Calculated properties

PET-OMAD-S (machine-learned potential) predicts that Sn3SiGe (space group R3m) has a c44 of 19.10 GPa, an ω_max(Γ) of the simulation cell of 350.9 cm-1, a ΔH_mix relative to Sn3Ge2 (R3m) and Sn3Si2 (R3m) of 1.792 meV per atom, a Poisson's ratio (Hill) of 0.301, an empirically estimated Vickers hardness of 3.400 GPa and a polycrystalline longitudinal elastic wave velocity vl of 3.889 km/s. Stillinger-Weber (force field) predicts that ordered Cd0.6Zn0.4Se0.4Te0.6 (space group R3m, no. 160) has a c44 of 21.84 GPa, a Poisson's ratio (Hill) of 0.302, a polycrystalline longitudinal elastic wave velocity vl of 3.755 km/s, an aggregate shear-wave velocity VS of 2.001 km/s and a Debye temperature from elastic constants of 216.4 K. MACE-MPA-0 (machine-learned potential) gives PdNiCuGa (space group I-4m2, no. 119) a c44 of 78.42 GPa, a Poisson's ratio (Hill) of 0.358, a polycrystalline longitudinal elastic wave velocity vl of 4.822 km/s, an aggregate shear-wave velocity VS of 2.270 km/s and a Debye temperature from elastic constants of 323.2 K. PET-OMAD-S (machine-learned potential) predicts that ZnHg5Se4Te2 (space group P3m1, no. 156) has a c44 of 11.86 GPa, a Poisson's ratio (Hill) of 0.371, a polycrystalline longitudinal elastic wave velocity vl of 2.898 km/s, an aggregate shear-wave velocity VS of 1.313 km/s and a Debye temperature from elastic constants of 142.5 K. MACE-MPA-0 (machine-learned potential) predicts that Mg2NbAg3 (space group P4/mmm, no. 123) has a c44 of 53.91 GPa, a Poisson's ratio (Hill) of 0.334, a polycrystalline longitudinal elastic wave velocity vl of 4.011 km/s, an aggregate shear-wave velocity VS of 2.002 km/s and a Debye temperature from elastic constants of 255.2 K. SevenNet-l3i5 (machine-learned potential) predicts that VNb3CN3 (space group P3m1, no. 156) has a c44 of 103.3 GPa, a Poisson's ratio (Hill) of 0.309, a polycrystalline longitudinal elastic wave velocity vl of 8.338 km/s, an aggregate shear-wave velocity VS of 4.381 km/s and a Debye temperature from elastic constants of 662.2 K. PET-OMat-S+D3(BJ) (machine-learned potential) gives GaPSe4 (space group P-42c, no. 112) (remark: doubtful: it relaxed to a cell whose proportions differ from the given one's by over 8%) a c44 of 20.88 GPa and a Poisson's ratio (Hill) of 0.240. MACE-MPA-0 (machine-learned potential) predicts that YHfAl (space group P4/nmm) has a c44 of 26.88 GPa, a Poisson's ratio (Hill) of 0.335, a polycrystalline longitudinal elastic wave velocity vl of 4.098 km/s, an aggregate shear-wave velocity VS of 2.040 km/s and a Debye temperature from elastic constants of 235.1 K. SevenNet-0 (machine-learned potential) gives Hf2GeAs3 (space group P-4m2) a c44 of 13.92 GPa, a Poisson's ratio (Hill) of 0.390, a polycrystalline longitudinal elastic wave velocity vl of 4.059 km/s, an aggregate shear-wave velocity VS of 1.726 km/s and a Debye temperature from elastic constants of 217.8 K. PET-OMat-S (machine-learned potential) predicts that Na2BaS2 (space group I4/mmm, no. 139) has a c44 of 2.77 GPa, a Poisson's ratio (Hill) of 0.363, a polycrystalline longitudinal elastic wave velocity vl of 3.912 km/s, an aggregate shear-wave velocity VS of 1.813 km/s and a Debye temperature from elastic constants of 207.0 K. DFT (PBEsol) predicts that In4Al3As2Bi5 (space group R3m, no. 160) has a c44 of 16.19 GPa, a Poisson's ratio (Hill) of 0.320, a polycrystalline longitudinal elastic wave velocity vl of 3.225 km/s, an aggregate shear-wave velocity VS of 1.658 km/s and a Debye temperature from elastic constants of 173.3 K. SevenNet-l3i5 (machine-learned potential) predicts that CaLa2GeO (space group P4/mmm) has a c44 of 29.70 GPa, a Poisson's ratio (Hill) of 0.323, a polycrystalline longitudinal elastic wave velocity vl of 4.051 km/s, an aggregate shear-wave velocity VS of 2.072 km/s and a Debye temperature from elastic constants of 239.5 K.